Computed values

Formula; Case; Functional; Remark; Energy of the molecule beside the bond before it reacts (relative to the free gas and the empty glass) [eV]
amorphous Si4O5N2; reaction Si-N + H2O → Si-OH + H-N of one molecule with one Si-N bond, at one 1.84 Å bond picked for a low transition state and for a low product, with the attacked Si bonded to 3 O and 1 N, and the leaving N to 3 Si at angles of 110° and 142° to the bond; PBE0-D3(BJ) on r2SCAN+rVV10 geometries; "not checked against measurements; a learned potential made the glass"; -0.20
a-LaAlO3; reaction La-O + NH3 → La-NH2 + H-O of one molecule with one La-O bond, at one 2.59 Å bond picked as typical, with the attacked La bonded to 7 O, and the leaving O to 1 Al and 3 La at angles of 92°, 99° and 102° to the bond; rev-vdW-DF2 on r2SCAN+rVV10 geometries; "not checked against measurements; a learned potential made the glass; other bonds change too; the search is unsure in glasses with a metal"; 0.41
OSG network (SiCOH) of composition Si27C18O45H54 with 1.5 silicon atoms per CH3 group; reaction Si-CH3 + HF → Si-F + CH4 of one molecule with one Si-CH3 bond, at one 1.84 Å bond picked as typical, with the attacked Si bonded to 3 O and 1 C, and the leaving C to 3 H and 1 Si at angles of 110°, 111° and 111° to the bond; rev-vdW-DF2 on r2SCAN+rVV10 geometries; "not checked against measurements; the glass is a bond-switching model"; -0.41
amorphous Na2Si2O5; reaction Na-O + H2O → Na-OH + H-O of one molecule with one Na-O bond, at one 2.23 Å bond picked as typical, with the attacked Na bonded to 5 O, and the leaving O to 1 Si and 3 Na at angles of 97°, 97° and 134° to the bond; PBE0-D3(BJ) on r2SCAN+rVV10 geometries; "not checked against measurements; a learned potential made the glass; other bonds change too; the search is unsure in glasses with a metal"; -0.99
a-ZrO2; reaction Zr-O + H2 → Zr-H + H-O of one molecule with one Zr-O bond, at one 2.01 Å bond picked for a low transition state, with the attacked Zr bonded to 7 O, and the leaving O to 2 Zr at an angle of 150° to the bond; PBE0-D3(BJ) on r2SCAN+rVV10 geometries; "not checked against measurements; a learned potential made the glass; the search is unsure in glasses with a metal"; 0.23
amorphous SiCN:H dielectric whose H atomic fraction is 39% (represented by Si36N22C28H54); reaction Si-C + CH3OH → Si-OCH3 + H-C of one molecule with one Si-C bond, at one 1.89 Å bond picked for a low product, with the attacked Si bonded to 1 H, 1 N and 2 C, and the leaving C to 1 H and 3 Si at angles of 90°, 110° and 146° to the bond; rev-vdW-DF2 on r2SCAN+rVV10 geometries; "not checked against measurements; the glass is a bond-switching model"; -0.58
hydrogenated amorphous silicon carbide (SiC:H) with 42% H (modelled as Si40C44H60); reaction Si-C + HF → Si-F + H-C of one molecule with one Si-C bond, at one 1.91 Å bond picked for a low product, with the attacked Si bonded to 1 H and 3 C, and the leaving C to 1 H and 3 Si at angles of 101°, 103° and 131° to the bond; PBE0-D3(BJ) on r2SCAN+rVV10 geometries; "not checked against measurements; the glass is a bond-switching model"; -0.21
hydrogenated amorphous silicon nitride (SiN:H) with 20% H (modelled as Si44N62H26); reaction Si-H + NH3 → Si-NH2 + H2 of one molecule with one Si-H bond, at one 1.48 Å bond picked for a low transition state, with the attacked Si bonded to H at 1.48, N at 1.78, N at 1.81 and N at 1.82 Å, and the leaving H to 1 Si; r2SCAN+rVV10; "not checked against measurements; the glass is a bond-switching model"; -0.66
amorphous Si2N2O; reaction Si-N + HBr → Si-Br + H-N of one molecule with one Si-N bond, at one 1.75 Å bond picked as typical, with the attacked Si bonded to 2 O and 2 N, and the leaving N to 3 Si at angles of 131° and 132° to the bond; r2SCAN+rVV10; "not checked against measurements; a learned potential made the glass"; 1.43
borosilicate glass with four B to 15 Si (modelled as Si30B8O72); reaction Si-O + HF → Si-F + H-O of one molecule with one Si-O bond, at one 1.63 Å bond picked as typical, with the attacked Si bonded to 4 O, and the leaving O to 2 Si at an angle of 124° to the bond; PBE0-D3(BJ) on r2SCAN+rVV10 geometries; "not checked against measurements; the glass is a bond-switching model"; -0.36
fluorosilicate glass (SiOF) with 7% F (modelled as Si36F8O68); reaction Si-F + HF → Si-F + HF of one molecule with one Si-F bond, at one 1.58 Å bond picked as typical, with the attacked Si bonded to F at 1.58, O at 1.60, O at 1.61 and O at 1.61 Å, and the leaving F to 1 Si; PBE0-D3(BJ) on r2SCAN+rVV10 geometries; "not checked against measurements; the glass is a bond-switching model"; -0.32
a-HfSiO4; reaction Hf-O + NH3 → Hf-NH2 + H-O of one molecule with one Hf-O bond, at one 2.07 Å bond picked as typical, with the attacked Hf bonded to 6 O, and the leaving O to 1 Si and 2 Hf at angles of 100° and 141° to the bond; r2SCAN+rVV10; "not checked against measurements; a learned potential made the glass; the search is unsure in glasses with a metal"; -0.42
CH2-bridged OSG (SiCOH) with CH2 at 25% of the bridging sites (modeled as Si32C16O48H32); reaction Si-C + HF → Si-F + H-C of one molecule with one Si-C bond, at one 1.86 Å bond picked as typical, with the attacked Si bonded to 2 O and 2 C, and the leaving C to 2 H and 2 Si at angles of 108°, 110° and 118° to the bond; r2SCAN+rVV10; "not checked against measurements; the glass is a bond-switching model"; -0.55
a-Zn2SiO4; reaction Si-O + HF → Si-F + H-O of one molecule with one Si-O bond, at one 1.63 Å bond picked as typical, with the attacked Si bonded to 4 O, and the leaving O to 1 Si and 2 Zn at angles of 122° and 129° to the bond; r2SCAN on r2SCAN+rVV10 geometries; "not checked against measurements; a learned potential made the glass; other bonds change too; the search is unsure in glasses with a metal; the molecule is no longer intact at the start"; 1.35
a-Hf2Si2O5N2; reaction Hf-N + NH3 → Hf-NH2 + H-N of one molecule with one Hf-N bond, at one 2.01 Å bond picked for a low transition state and for a low product, with the attacked Hf bonded to 4 O and 2 N, and the leaving N to 2 Si and 1 Hf at angles of 121° and 138° to the bond; r2SCAN+rVV10; "not checked against measurements; a learned potential made the glass; other bonds change too; the search is unsure in glasses with a metal"; -1.48
organosilica glass (SiCOH) with Si:CH3 = 3:1 (model composition Si30C10O55H30); reaction Si-O + HCl → Si-Cl + H-O of one molecule with one Si-O bond, at one 1.62 Å bond picked as typical, with the attacked Si bonded to 4 O, and the leaving O to 2 Si at an angle of 132° to the bond; r2SCAN+rVV10; "not checked against measurements; the glass is a bond-switching model"; -0.35